Computed values

pristine Ru(0001), reaction Ru(EtCp)2 → C14H17Ru* + H* (by C-H scission; Ru(EtCp)2 = bis(ethylcyclopentadienyl)ruthenium) at a full inhibitor layer of methanethiol (bound by MeSH → CH3S* + ½ H2; 6.3 per nm²), less one molecule per cell,, in-plane cell area 1.57 nm²; r2SCAN+rVV10; reacting C-H distance at the transition state 1.68 Å; reacting H-Ru distance at the transition state 1.68 Å; reacting C-Ru distance at the transition state 2.19 Å
pristine W(110), reaction HfCp(NMe2)3 → C11H22HfN3* + H* (by C-H scission; HfCp(NMe2)3 = (cyclopentadienyl)tris(dimethylamido)hafnium) at a full inhibitor layer of (dimethylamino)trimethylsilane (bound by SiMe3(NMe2) → SiC5H14N* + ½ H2; 2.0 per nm²), less one molecule per cell,, in-plane cell area 1.48 nm²; r2SCAN+rVV10 (remark: an unconfirmed saddle); reacting C-H distance at the transition state 1.39 Å; reacting H-W distance at the transition state 2.14 Å; reacting C-W distance at the transition state 3.24 Å